Calculated properties

compound, case, theory, remark, result
wurtzite AlN:Zr with 6.25% cation-site substitution and 2.08% of cation sites vacant for charge compensation, "film orientation (0001), -3% biaxial strain, Al44Zr3N48 simulation cell, one quasi-random structure", r2SCAN, the same calculation in r2SCAN+rVV10 missed its lab check, electromechanical coupling kt² 8.6 %
aqueous equilibrium [Ba(H2O)9]²⁺ + C2H4O7P2⁴⁻ ⇌ [Ba(C2H4O7P2)(H2O)6]²⁻ + 3 H2O, "ligand, in any protonation state: 1-hydroxyethane-1,1-diphosphonate", ωB97M-V/SMD//B3LYP-D4 with no outer waters, this method missed its lab check; the method's mean absolute error on like measurements is 8.1 log units, log10 of the binding constant at 25 °C 17.3; standard Gibbs energy of reaction at 25 °C -98.8 kJ/mol